Calculated properties

HSE06 on r2SCAN geometries predicts that an O atom (bonded to 1 In and 2 Ga at 1.86 to 2.09 Å) in amorphous In-Ga oxide (In:Ga = 1:5) (defect-free, quenched sample 3) (remark: such values missed their lab check; a learned potential made the glass) has an oxygen-17 quadrupolar coupling C_Q of 7.14 MHz. DFT (r2SCAN) predicts that an O atom (bonded to 2 In, 1 Ga and 1 Zn; 3.01 Å from the defect) at an O vacancy (charge +2; the missing O was bonded to 2 In and 2 Zn; nearest metals Zn at 2.1 Å, In at 2.3 Å, In at 2.3 Å, Zn at 2.4 Å and Zn at 3.5 Å) in amorphous In-Ga-Zn oxide (In:Ga:Zn = 2:1:3) (remark: such values missed their lab check; a learned potential made the glass) has an oxygen-17 quadrupolar coupling C_Q of -3.22 MHz and an asymmetry parameter of the nuclear quadrupole interaction of 0.51. HSE06 on r2SCAN geometries gives an O atom (bonded to 1 In and 2 Ga; 3.89 Å from the defect) at interstitial H (charge -1; as a hydroxyl; nearest metals Ga at 2.5 Å, Ga at 2.6 Å, In at 2.8 Å, In at 3.0 Å and In at 3.1 Å) in indium gallium oxide (amorphous, 1 In per 2 Ga) (remark: such values missed their lab check; a learned potential made the glass; metals trap two of the electrons, and in HSE06 such forms are almost never as stable as charge +1; includes a lasting rearrangement of the glass) an oxygen-17 quadrupolar coupling C_Q of 4.62 MHz. DFT (r2SCAN) predicts that an O atom (bonded to 2 Ga and 1 Zn at 1.82 to 1.89 Å) in gallium zinc oxide (amorphous, 5 Ga per 1 Zn) (defect-free, quenched sample 5) (remark: such values missed their lab check; a learned potential made the glass) has an oxygen-17 quadrupolar coupling C_Q of 5.19 MHz and an asymmetry parameter of the nuclear quadrupole interaction of 0.48. DFT (r2SCAN) predicts that an O atom (bonded to 1 In and 2 Ga; 1.93 Å from the defect) at interstitial H (charge +1; as a hydroxyl; nearest metals Ga at 2.4 Å, In at 2.6 Å, Ga at 2.7 Å, Ga at 2.7 Å and In at 3.2 Å) in non-crystalline In–Ga–Zn oxide with [In]:[Ga]:[Zn] = 3:2:1 (remark: such values missed their lab check; a learned potential made the glass) has an oxygen-17 quadrupolar coupling C_Q of 5.54 MHz and an asymmetry parameter of the nuclear quadrupole interaction of 0.21. LAK on r2SCAN geometries predicts that an O atom (bonded to 4 In; to 3 In without the defect; 3.70 Å from the defect) at interstitial H (charge -1; as H on metal; nearest metals In at 1.8 Å, In at 2.1 Å, In at 2.3 Å, In at 2.8 Å and In at 3.5 Å) in indium gallium oxide (amorphous, 3 In per 1 Ga) (remark: such values missed their lab check; a learned potential made the glass; usually not the lowest form at this charge) has an oxygen-17 quadrupolar coupling C_Q of -2.46 MHz. HSE06 on r2SCAN geometries gives an O atom (bonded to 2 Ga and 1 Zn; 2.50 Å from the defect) at an O vacancy holding one H (charge +1; as H on metal; the missing O was bonded to 3 Ga; nearest metals Ga at 1.6 Å, Ga at 2.2 Å, Ga at 2.7 Å, Zn at 3.2 Å and Ga at 3.5 Å) in gallium zinc oxide (amorphous, 2 Ga per 1 Zn) (remark: such values missed their lab check; a learned potential made the glass; the sign means little, as η is near 1) an oxygen-17 quadrupolar coupling C_Q of -4.61 MHz. HSE06 on r2SCAN geometries gives an O atom (bonded to 2 In, 1 Ga and 1 Zn; 3.99 Å from the defect) at interstitial H (charge +1; as a hydroxyl; nearest metals Zn at 2.4 Å, In at 2.5 Å, Zn at 2.7 Å, In at 2.8 Å and Ga at 2.8 Å) in non-crystalline In–Ga–Zn oxide with [In]:[Ga]:[Zn] = 3:1:2 (remark: such values missed their lab check; a learned potential made the glass; the sign means little, as η is near 1) an oxygen-17 quadrupolar coupling C_Q of -2.28 MHz. DFT (r2SCAN) gives an O atom (bonded to 2 Ga and 1 Zn; 3.11 Å from the defect) at interstitial H (charge -1; as H on metal; nearest metals Zn at 1.6 Å, Ga at 1.7 Å, Ga at 3.5 Å, In at 3.5 Å and In at 3.6 Å) in non-crystalline In–Ga–Zn oxide with [In]:[Ga]:[Zn] = 1:1:2 (remark: such values missed their lab check; a learned potential made the glass; usually not the lowest form at this charge) an oxygen-17 quadrupolar coupling C_Q of 5.36 MHz and an asymmetry parameter of the nuclear quadrupole interaction of 0.20. DFT (r2SCAN) predicts that an O atom (bonded to 3 Ga at 1.86 to 1.90 Å) in non-crystalline In–Ga–Zn oxide with [In]:[Ga]:[Zn] = 1:4:1 (defect-free, quenched sample 8) (remark: such values missed their lab check; a learned potential made the glass) has an oxygen-17 quadrupolar coupling C_Q of 4.82 MHz and an asymmetry parameter of the nuclear quadrupole interaction of 0.39. HSE06 on r2SCAN geometries gives an O atom (bonded to 1 In and 2 Ga at 1.84 to 2.07 Å) in non-crystalline In–Ga–Zn oxide with [In]:[Ga]:[Zn] = 2:3:1 (defect-free, quenched sample 7) (remark: such values missed their lab check; a learned potential made the glass) an oxygen-17 quadrupolar coupling C_Q of 6.00 MHz. LAK on r2SCAN geometries predicts that an O atom (bonded to 4 In; 2.99 Å from the defect) (the lower in coupling of 2 such) at an O vacancy with one H 2.8 Å away (charge -1; as H on metal; the missing O was bonded to 2 In and 1 Zn; the metals nearest to the vacant site are In at 1.8 Å, Zn at 1.9 Å, In at 2.5 Å, Zn at 2.7 Å and In at 3.6 Å) in indium zinc oxide (amorphous, 5 In per 1 Zn) (remark: such values missed their lab check; a learned potential made the glass; it may ionize in a larger cell; metals trap two of the electrons, and in HSE06 such forms are almost never as stable as charge +1) has an oxygen-17 quadrupolar coupling C_Q of -1.69 MHz. HSE06 on r2SCAN geometries predicts that an O atom (bonded to 1 Ga and 2 Zn; 3.26 Å from the defect) at an O vacancy with one H 2.5 Å away (charge -1; as H on metal; the missing O was bonded to 1 Ga and 3 Zn; the metals nearest to the vacant site are Ga at 1.6 Å, Zn at 1.6 Å, Zn at 1.7 Å, Zn at 2.5 Å and Ga at 3.2 Å) in gallium zinc oxide (amorphous, 1 Ga per 5 Zn) (remark: such values missed their lab check; a learned potential made the glass; metals trap two of the electrons, and in HSE06 such forms are almost never as stable as charge +1) has an oxygen-17 quadrupolar coupling C_Q of 4.79 MHz. HSE06 on r2SCAN geometries gives an O atom (bonded to 2 Ga; 3.71 Å from the defect) at an O vacancy holding one H (charge +1; as H on metal; the missing O was bonded to 3 Ga; nearest metals Ga at 1.7 Å, Ga at 2.1 Å, Ga at 2.3 Å, Ga at 3.3 Å and Ga at 3.3 Å) in amorphous Ga2O3 (a-Ga2O3) (remark: such values missed their lab check; a learned potential made the glass) an oxygen-17 quadrupolar coupling C_Q of 6.08 MHz. HSE06 on r2SCAN geometries gives an O atom (bonded to 1 Ga and 3 Zn; to 1 Ga and 2 Zn without the defect; 3.81 Å from the defect) at an O vacancy with one H 4.0 Å away (charge -1; as H on metal; the missing O was bonded to 2 Ga and 2 Zn; the metals nearest to the vacant site are Ga at 1.3 Å, Zn at 1.8 Å, Zn at 2.1 Å, Zn at 3.2 Å and Zn at 3.4 Å) in amorphous Ga-Zn oxide (Ga:Zn = 1:1) (remark: such values missed their lab check; a learned potential made the glass; metals trap two of the electrons) an oxygen-17 quadrupolar coupling C_Q of 2.23 MHz. HSE06 on r2SCAN geometries gives an O atom (bonded to 1 In, 1 Ga and 1 Zn at 1.83 to 2.16 Å) in non-crystalline In–Ga–Zn oxide with [In]:[Ga]:[Zn] = 1:2:1 (defect-free, quenched sample 5) (remark: such values missed their lab check; a learned potential made the glass) an oxygen-17 quadrupolar coupling C_Q of 6.59 MHz. LAK on r2SCAN geometries predicts that an O atom (bonded to 2 In and 1 Ga; 3.04 Å from the defect) at an O vacancy holding two H (charge +2; as one H on metal and a hydroxyl; the missing O was bonded to 3 In and 1 Zn; nearest metals Zn at 1.9 Å, In at 2.1 Å, In at 2.2 Å, Ga at 3.7 Å and In at 3.8 Å) in amorphous In-Ga-Zn oxide (In:Ga:Zn = 2:1:2) (remark: such values missed their lab check; a learned potential made the glass) has an oxygen-17 quadrupolar coupling C_Q of 2.30 MHz. HSE06 on r2SCAN geometries predicts that an O atom (bonded to 1 In and 2 Ga; 3.33 Å from the defect) at an O vacancy with one H 2.7 Å away (charge -1; as H on metal; the missing O was bonded to 2 In and 1 Zn; the metals nearest to the vacant site are Zn at 1.7 Å, In at 1.7 Å, In at 2.3 Å, Zn at 3.2 Å and In at 3.3 Å) in low-density a-InGaZnO4 model with ρ = 5.53 g·cm⁻³ (remark: such values missed their lab check; a learned potential made the glass; metals trap two of the electrons, and in HSE06 such forms are almost never as stable as charge +1) has an oxygen-17 quadrupolar coupling C_Q of 5.75 MHz. DFT (r2SCAN) predicts that an O atom (bonded to 1 In and 2 Ga; 3.15 Å from the defect) at an O vacancy (charge +2; the missing O was bonded to 3 Ga; nearest metals Ga at 2.2 Å, Ga at 2.5 Å, Ga at 2.6 Å, Ga at 2.8 Å and Ga at 3.1 Å) in amorphous In-Ga oxide (In:Ga = 2:1) (remark: such values missed their lab check; a learned potential made the glass; the structure isn't a minimum in HSE06) has an oxygen-17 quadrupolar coupling C_Q of 4.39 MHz and an asymmetry parameter of the nuclear quadrupole interaction of 0.48. DFT (r2SCAN) gives an O atom (bonded to 3 In and 1 Zn; 3.88 Å from the defect) at interstitial H (charge +1; as a hydroxyl; nearest metals Zn at 2.3 Å, In at 2.6 Å, In at 2.7 Å, In at 2.7 Å and In at 2.8 Å) in indium zinc oxide (amorphous, 2 In per 1 Zn) (remark: such values missed their lab check; a learned potential made the glass; the structure isn't a minimum in HSE06) an oxygen-17 quadrupolar coupling C_Q of -2.40 MHz and an asymmetry parameter of the nuclear quadrupole interaction of 0.76. LAK on r2SCAN geometries gives an O atom (bonded to 1 Ga and 3 Zn; 3.21 Å from the defect) at an O vacancy (charge 0; the missing O was bonded to 1 Ga and 2 Zn; nearest metals Zn at 1.6 Å, Zn at 1.6 Å, Ga at 1.6 Å, Zn at 3.3 Å and Zn at 3.4 Å) in amorphous Ga-Zn oxide (Ga:Zn = 1:2) (remark: such values missed their lab check; a learned potential made the glass) an oxygen-17 quadrupolar coupling C_Q of -2.62 MHz. DFT (r2SCAN) gives an O atom (bonded to 2 In and 1 Zn; 3.26 Å from the defect) at an O vacancy (charge 0; the missing O was bonded to 3 In and 1 Zn; nearest metals In at 2.1 Å, In at 2.1 Å, Zn at 2.6 Å, In at 2.9 Å and Zn at 3.7 Å) in non-crystalline In–Ga–Zn oxide with [In]:[Ga]:[Zn] = 10:1:1 (remark: such values missed their lab check; a learned potential made the glass) an oxygen-17 quadrupolar coupling C_Q of -5.27 MHz and an asymmetry parameter of the nuclear quadrupole interaction of 0.75. DFT (r2SCAN) predicts that an O atom (bonded to 1 In, 2 Ga and 1 Zn at 1.88 to 2.29 Å) in non-crystalline In–Ga–Zn oxide with [In]:[Ga]:[Zn] = 1:3:2 (defect-free, quenched sample 6) (remark: such values missed their lab check; a learned potential made the glass) has an oxygen-17 quadrupolar coupling C_Q of 2.72 MHz and an asymmetry parameter of the nuclear quadrupole interaction of 0.59. LAK on r2SCAN geometries gives an O atom (bonded to 3 In and 1 Zn; 3.41 Å from the defect) at an O vacancy (charge 0; the missing O was bonded to 4 Zn; nearest metals Zn at 1.6 Å, Zn at 1.7 Å, Zn at 1.8 Å, Zn at 2.4 Å and Zn at 3.4 Å) in indium zinc oxide (amorphous, 1 In per 2 Zn) (remark: such values missed their lab check; a learned potential made the glass) an oxygen-17 quadrupolar coupling C_Q of -1.64 MHz.